Computed values

When an In atom (bonded to 4 O; to 5 O without the defect; 2.89 Å from the defect) at interstitial H (charge -1; as a hydroxyl; nearest metals Zn at 2.4 Å, Zn at 2.4 Å, Ga at 2.5 Å, In at 2.9 Å and Ga at 2.9 Å) in amorphous InGaZnO4 with a low mass density of 5.53 g cm⁻³ is calculated with r2SCAN (remark: such values missed their lab check, which had only other elements; a learned potential made the glass; metals trap two of the electrons, and in HSE06 such forms are almost never as stable as charge +1; includes a lasting rearrangement of the glass), the ¹¹⁵In quadrupole coupling C_Q (eQV_zz/h) is 289 MHz and the electric-field-gradient (EFG) asymmetry η is 0.42. We ran HSE06 on r²SCAN geometries on an In atom (bonded to 5 O at 2.15 to 2.30 Å) in amorphous In-Ga oxide (In:Ga = 3:1) (defect-free, quenched sample 3) (remark: such values missed their lab check, which had only other elements; a learned potential made the glass) and found that its ¹¹⁵In quadrupole coupling C_Q (eQV_zz/h) is 257 MHz.